| compound | case | method | remark | valence band maximum below the vacuum level [eV] |
|---|---|---|---|---|
| InGaO2 | two-dimensional structure | DFT-HSE06 | doubtful | 7.97 |
| HgSe | film, in (110) orientation,, about 9 Å thick | DFT-PBEsol | - | 5.27 |